DFT results

When Ta8Au (space group I4/mmm, No. 139) is calculated with HSE06 (remark: doubtful: it includes the strain energy of another functional's geometry), the formation energy from the elements is -0.1 eV per atom.

We ran LDA on SrCa5Se6 (space group P-62m, No. 189) (remark: doubtful: it includes the strain energy of another functional's geometry) and found that its formation energy from the elements is -2.1 eV per atom.

When ZrMoO5 (space group C2/c, No. 15) is calculated with WC (remark: doubtful: it includes the strain energy of another functional's geometry), the formation energy from the elements is -2.6 eV per atom.

We ran PET-MAD-S 1.6 (machine-learned potential) on a 2D sheet of palladium tetrafluoride (space group Cmce, No. 64) (1 layer) (remark: doubtful: it includes the strain energy of another functional's geometry) and found that its formation energy from the elements is -1.3 eV per atom.

When D019 WIr3 (space group P63/mmc) is calculated with PBEsol, the formation energy from the elements is -0.4 eV per atom.

We ran HSE06 on Ta6V2Pd (space group Immm) and found that its formation energy from the elements is -0.1 eV per atom.

We ran r2SCAN+rVV10 on Sc3AsSe (space group P21/m, No. 11) (remark: doubtful: it includes the strain energy of another functional's geometry) and found that its formation energy from the elements is -1.4 eV per atom.

When AgSbHF5 (space group I4mm, No. 107) is calculated with SevenNet-0 (machine-learned potential), the formation energy from the elements is -1.6 eV per atom.

When Sc6Te5 (space group C2/m) is calculated with r2SCAN+SOC, the formation energy from the elements is -1.1 eV per atom.

We ran HSE06 on ZrMn3In6 (space group Pm, No. 6) and found that its formation energy from the elements is -0.1 eV per atom.

When Y5P4S (space group I4/m, No. 87) is calculated with HSE06 (remark: doubtful: it includes the strain energy of another functional's geometry), the formation energy from the elements is -2.0 eV per atom.

We ran HSE06 on Ag2AlTe3 (space group Cc) (remark: doubtful: it includes the strain energy of another functional's geometry) and found that its formation energy from the elements is -0.3 eV per atom.

We ran PBEsol on CaLa4Te5 (space group I4/mmm, No. 139) and found that its formation energy from the elements is -1.6 eV per atom.

We ran SevenNet-l3i5 (machine-learned potential) on Cu8Zn4Al7Ga (space group Fmm2) and found that its formation energy from the elements is -0.2 eV per atom.

When Pb4Cd3Te3Se4 (space group Cm, No. 8) is calculated with r2SCAN, the formation energy from the elements is -0.5 eV per atom.

We ran LDA on Cu4Al3 (space group R-3, No. 148) (remark: doubtful: it includes the strain energy of another functional's geometry) and found that its formation energy from the elements is -0.2 eV per atom.

We ran HSE06 on Hf5ZrS3 (space group R3, No. 146) and found that its formation energy from the elements is -1.2 eV per atom.

We ran PET-OMat-S (machine-learned potential) on Ag4Zn5 (space group I4/mmm) and found that its formation energy from the elements is 0.0 eV per atom.

We ran HSE06 on Ba2SO5 (space group C2, No. 5) and found that its formation energy from the elements is -1.7 eV per atom.

When Ta4NbTe4 (space group I4/m, No. 87) is calculated with PBEsol, the formation energy from the elements is -0.2 eV per atom.

We ran HSE06 on Sn4BiTe5 (space group I4/m, No. 87) (remark: doubtful: it includes the strain energy of another functional's geometry) and found that its formation energy from the elements is -0.2 eV per atom.

When Ba2CaPbSe4 (space group P2/m, No. 10) is calculated with HSE06, the formation energy from the elements is -1.8 eV per atom.

We ran PBEsol on Nb4InC2Bi (space group P-6m2, No. 187) and found that its formation energy from the elements is -0.4 eV per atom.

When LaPbSbO6 (space group P312, No. 149) is calculated with HSE06, the formation energy from the elements is -1.9 eV per atom.

When MnRuRh2Ga2 (space group Cm, No. 8) is calculated with PBEsol, the formation energy from the elements is -0.5 eV per atom.

We ran r2SCAN+rVV10 on MgSn2Pb2Se5 (space group Cm, No. 8) (remark: doubtful: it includes the strain energy of another functional's geometry) and found that its formation energy from the elements is -0.7 eV per atom.

When SrMgGe (space group Pnma, No. 62) is calculated with SCAN (remark: doubtful: it includes the strain energy of another functional's geometry), the formation energy from the elements is -0.6 eV per atom.

When CaPt2Ga2 (space group I4/mmm, No. 139) is calculated with PET-OMat-S (machine-learned potential), the formation energy from the elements is -0.8 eV per atom.

We ran r2SCAN on ZrTi2PdSi4 (space group Pm, No. 6) and found that its formation energy from the elements is -0.6 eV per atom.

When TiAu2 (space group I4/mmm, No. 139) is calculated with r2SCAN, the formation energy from the elements is -0.5 eV per atom.

When AgCuIn2S4 (space group I-42m) is calculated with HSE06, the formation energy from the elements is -0.6 eV per atom.

When TaNbW2Mo4 (space group P2/m, No. 10) is calculated with r2SCAN, the formation energy from the elements is -0.1 eV per atom.